Calculated properties

Compound, System, Functional, Remark, Result
a free-standing (001) film of 7 cation layers cut from tetragonal (P42/nmc) ZrO2, "indexed on a 3.6 × 3.6 × 5.2 Å cell, bare", r2SCAN+rVV10, not checked against measurements, "cation layer 1–2 spacing (surface layer = 1, avg. of both sides) 2.646 Å; cation layer 2–3 spacing (surface layer = 1, avg. of both sides) 2.622 Å; cation layer 3–4 spacing (surface layer = 1, avg. of both sides) 2.614 Å"
"substrate-free Hf0.5Zr0.5O2 film with a thickness of 5 cation layers, cut parallel to the (111) plane of the polar Pca21 crystal", "polar axis c, Hf and Zr in alternate planes, with 1 × (NH2⁻ added on the positive face and H⁺ added on the negative face) per 45 Å² cell", r2SCAN+rVV10, not checked against measurements, "vertical distance from cation layer 1 to cation layer 2, counted from the surface with positive bound charge 2.966 Å; vertical distance from cation layer 2 to cation layer 3, counted from the surface with positive bound charge 2.940 Å; vertical distance from cation layer 3 to cation layer 4, counted from the surface with positive bound charge 2.949 Å; vertical distance from cation layer 4 to cation layer 5, counted from the surface with positive bound charge 2.936 Å"
a free-standing (110) film of 12 cation layers cut from tetragonal (P42/nmc) HfO2, "indexed on a 3.6 × 3.6 × 5.2 Å cell, bare", r2SCAN+rVV10, not checked against measurements; it may have no barrier to the lower form; only metastable, "cation layer 1–2 spacing (surface layer = 1, avg. of both sides) 2.719 Å; cation layer 2–3 spacing (surface layer = 1, avg. of both sides) 2.559 Å; cation layer 3–4 spacing (surface layer = 1, avg. of both sides) 2.549 Å; cation layer 4–5 spacing (surface layer = 1, avg. of both sides) 2.535 Å; cation layer 5–6 spacing (surface layer = 1, avg. of both sides) 2.527 Å; cation layer 6–7 spacing (surface layer = 1, avg. of both sides) 2.525 Å"
"substrate-free TiO2 film (tetragonal rutile, P42/mnm) with (001) orientation and 10 layers of cations", "at -2% biaxial strain, bare", r2SCAN+rVV10, not checked against measurements, cation layer 1–2 spacing (numbering from the higher-E_vac side) 0.822 Å; cation layer 2–3 spacing (numbering from the higher-E_vac side) 2.089 Å; cation layer 3–4 spacing (numbering from the higher-E_vac side) 1.075 Å; cation layer 4–5 spacing (numbering from the higher-E_vac side) 1.902 Å; cation layer 5–6 spacing (numbering from the higher-E_vac side) 1.139 Å; cation layer 6–7 spacing (numbering from the higher-E_vac side) 1.901 Å
substrate-free (-201) film of beta-Ga2O3 (C2/m) made up of 2 cationic layers, "indexed on a 12.2 × 3.0 × 5.8 Å cell, bare", r2SCAN+rVV10, "not checked against measurements; the film left that phase as it relaxed, and what it became depends on the search", cation layer 1–2 spacing (numbering from the higher-E_vac side) 1.961 Å